Simulation summary

When ordered Nb$_{0.5}$Ta$_{0.5}$Mo$_{2}$ (space group Cmm2) is calculated with HSE12, the V/N is 16.1 Å³ per atom.

When Sr$_{2}$ScO$_{4}$ (space group I4/mmm) is calculated with DFT (PBEsol), the bulk modulus is 109 GPa.

We ran SevenNet-l3i5 (machine-learned potential) on Nb$_{4}$InC$_{2}$S (space group P$\bar{6}$m2) and found that its modulus of rigidity (Hill average) is 61.94 GPa, its isotropic Young's modulus in the Voigt–Reuss–Hill (VRH) scheme is 163.9 GPa, its elastic stiffness coefficient c$_{11}$ is 232.6 GPa, its elastic stiffness coefficient c$_{12}$ is 105.2 GPa, its elastic stiffness coefficient c$_{13}$ is 113.4 GPa and its elastic stiffness coefficient c$_{33}$ is 263.5 GPa.

We ran rVV10 on GeSb$_{2}$STe$_{3}$ (space group R3m) and found that its ΔE$_{f}$ is -0.18 eV per atom.

When Y3N2 (space group R-3m) is calculated with HSE06 hybrid DFT, the ΔE$_{f}$ is -1.42 eV per atom.

We ran r2SCAN meta-GGA on Ta$_{2}$Si (space group I4/mcm) (biaxially strained by -3% in the (001) plane) and found that its ε$_{zz}$ (z normal to the (001) plane) is 3.176 %.

We ran r2SCAN meta-GGA on Ta2V3Mn (space group R-3m) and found that its lowest zone-center optical phonon frequency (negative if imaginary) is 160.8 cm^-1.

We ran DFT (PBEsol) on Ru2Al3 (space group I4/mmm) (-4.5% biaxial strain in the (110) plane, other dimensions held) and found that its lowest zone-center optical phonon frequency (negative if imaginary) is 151.3 cm^-1.

When Nb$_{2}$VAu (space group Ama2) is calculated with r2SCAN meta-GGA, the DOS near E$_{F}$ (about ±0.2 eV) is 0.923 states/eV per atom, the degree of spin polarisation around E$_{F}$ is 32.92 % and the maximum site-projected spin moment is 1.367 Bohr magnetons.

We ran mBEEF on InPd (space group Pm$\bar{3}$m) and found that its calculated band gap is 0.00 eV. When InPd (Pm-3m) is measured, the band gap is 0 eV (B2, a metal, no gap).

We ran HSE06 hybrid DFT on MgCd$_{5}$S$_{2}$Te$_{4}$ (space group P3m1) (pressure: 3 GPa) and found that its calculated band gap is 1.12 eV.

We ran r2SCAN meta-GGA on Zn$_{4}$SnTe$_{5}$ (space group I4/mmm) and found that its V/N is 25.3 Å³ per atom.

When Fr$_{2}$KScBr$_{2}$Cl$_{4}$ (space group I4/mmm) is calculated with DFT (PBEsol), the lowest zone-center optical phonon frequency (negative if imaginary) is -33.16 cm^-1, the orientationally averaged electronic relative permittivity ε$_{r}$,∞ is 3.018, the mean long-wavelength refractive index is 1.737 and the n$_{e}$ − n$_{o}$ is 0.018.

We ran DFT (PBEsol) on D022 TiAl$_{3}$ (remark: without LO-TO splitting) and found that its top zone-centre optical mode is 350 cm^-1.

When MoAs (space group P$\bar{6}$m2) (lattice parameters set to MoP values) is calculated with DFT (PBEsol) (remark: without LO-TO splitting), the top zone-centre optical mode is 372 cm^-1.

We ran rev-vdW-DF2 on Ti3Mo2Rh (space group P4/mmm) and found that its V/N is 15.2 Å³ per atom.